- Si$_3$H$_{12}$GaN in R3m, no. 160: vdW-DF2 atomic volume 12.9 A^3/atom
- YAlWO$_6$ in P312, no. 149: LAK calculated bandgap energy 3.71 eV
- MgGa$_2$GeN$_4$ in I$\bar{4}$2m, no. 121, -1% uniaxial strain along [001]: BEEF-vdW min. optical phonon freq. at Γ (imag. as negative) 193.6 cm⁻¹
- InAlN$_2$ in Pmn2$_1$, no. 31, -0.8% uniaxial strain along [010]: DFT (r2SCAN) cell parameter a 3.304 Å, lattice constant b 5.814 Å, lattice parameter c 5.293 Å, mass per unit volume 5.546 g/cm^3, average nearest-neighbor distance ⟨d$_{NN}$⟩ 1.942 Å, shortest N–neighbor distance in the first coordination shell 1.859 Å
- In2GaAlSbAs2P in Cm: r2SCAN+D3(BJ) atomic volume 26.0 A^3/atom
- Sr2AgSb in R-3m: DFT (r2SCAN) atomic volume 31.3 A^3/atom
- CsClF$_6$ in R$\bar{3}$, no. 148: DFT (r2SCAN) min. optical phonon freq. at Γ (imag. as negative) 63.48 cm⁻¹, mean high-frequency relative permittivity 2.419, n$_{avg}$ (long-wavelength limit, mean over directions) 1.555, extraordinary minus ordinary refractive index 0.016
- Cs$_2$WO$_2$F$_4$ in C2/m, no. 12: DFT (PBEsol) atomic volume 18.9 A^3/atom
- Ga$_5$Al$_3$N$_7$As in P3m1, no. 156: DFT (r2SCAN) formation enthalpy -0.75 eV/atom
- CaHfAu$_2$ in P4/mmm, no. 123: AM05 atomic volume 21.0 A^3/atom
- Fr$_2$CsK$_3$Cl$_6$ in C2/m, no. 12: HSEsol+SOC calculated bandgap energy 5.70 eV
- Sr$_3$CuAg$_2$As$_3$ in R32, no. 155, -2% biaxial strain in the (10-10) plane: HSE12s atomic volume 23.9 A^3/atom
- In$_3$GaAs$_2$Bi$_2$ in Pmm2, no. 25: PET-OMAD-S (machine-learned potential) atomic volume 31.3 A^3/atom
- SrPbCu$_4$O$_4$ in I$\bar{4}$m2, no. 119: TM (remark: doubtful: the cell isn't fully relaxed) atomic volume 14.5 A^3/atom
- Mg$_2$CdZnSe$_4$ in P$\bar{4}$m2, no. 115, -2% biaxial strain in the (110) plane: MACE-MPA-0 (machine-learned potential) energy difference ΔE with respect to the unstrained lattice 3.417 meV atom⁻¹, mean biaxial stress (tension positive) -1.029 GPa
- Pt₂RhSc in P4/mmm: DFT (r2SCAN) bulk resistivity at room temperature 12.4 micro-ohm cm
- Cu3Au-type Pt$_3$Mg: r2SCAN+rVV10 near-Fermi-level density of states (DOS, window half-width ≈ 0.2 eV) 0.841 states/eV per atom, mean magnitude of the group velocity on the Fermi surface 4.687 10⁵ m/s
- HfNi$_2$Cu in I4/mmm, no. 139: DFT (PBEsol) min. optical phonon freq. at Γ (imag. as negative) 136.4 cm⁻¹, 300 K lattice-scattering resistivity in the basal plane 11.92 micro-ohm cm, phonon-limited resistivity along the c axis at room temperature 10.62 micro-ohm cm, e-ph coupling constant 0.189, electron mean free path at room temperature 11.93 nm
- PtRhSi in F$\bar{4}$3m, no. 216: DFT (PBEsol) (remark: without LO-TO splitting) top zone-centre optical mode 361 cm⁻¹
- TiCuAl$_4$ in Cmmm, no. 65: SevenNet-l3i5 (machine-learned potential) formation enthalpy -0.11 eV/atom
- GaAlAsSb in Pmc2$_1$, no. 26, +0.5% biaxial strain in the (100) plane: DFT (PBEsol) atomic volume 25.9 A^3/atom
- SnPbS$_2$ in Pm, no. 6: hybrid DFT (HSE06) calculated smallest direct gap 1.553 eV
- AuAlS$_2$ in I$\bar{4}$2d, no. 122: DFT (LDA) min. optical phonon freq. at Γ (imag. as negative) -31.08 cm⁻¹
- Li$_4$SO$_3$H$_4$ in Pm, no. 6: DFT (PBEsol) CBM effective mass 0.51 mₑ
- SnCo$_3$Ge$_2$ in P6/mmm, no. 191: PET-OMat-S (machine-learned potential) G$_{VRH}$ 81.14 GPa, E$_{Hill}$ 205.3 GPa, elastic stiffness c11 270.3 GPa, elastic stiffness c12 112.3 GPa, elastic stiffness c13 59.54 GPa, elastic stiffness c33 308.7 GPa
- Cs$_2$Na$_2$SeTe in P4mm, no. 99: hybrid DFT (HSE06) calculated bandgap energy 2.82 eV
- Ti$_3$Ag$_5$ in Amm2, no. 38: EAM (force field) G$_{VRH}$ 32.53 GPa, E$_{Hill}$ 89.10 GPa, ω$_{max}$(Γ) of the simulation cell 249.2 cm⁻¹, mixing energy relative to Ti and Ag in the P63/mmc structure 1.574 meV atom⁻¹, Poisson's ratio (Voigt–Reuss–Hill average) 0.370, isotropic aggregate V$_P$ 4.412 km/s
- MgCu$_2$Ga$_2$S$_5$ in Cm, no. 8: hybrid DFT (HSE06) average nearest-neighbor distance around Ga (CN = 4) 2.304 Å
- BaSr$_2$Sb$_2$ in P$\bar{3}$m1, no. 164: DFT (PBEsol) atomic volume 39.0 A^3/atom
- Al$_2$TeSe$_4$ in I4/m, no. 87, -3% uniaxial strain along [110], other dimensions held: DFT (r2SCAN) static dielectric constant ε$_0$ 16.4
- Ge$_2$Si$_2$C in R3m, no. 160, -1.2% biaxial strain in the (0001) plane: DFT (r2SCAN) (remark: without LO-TO splitting) top zone-centre optical mode 774 cm⁻¹
- CaMgAu$_2$Sn in I$\bar{4}$m2, no. 119, on the lattice of SrMgAu2Sn: optB86b-vdW near-Fermi-level density of states (DOS, window half-width ≈ 0.2 eV) 0.541 states/eV per atom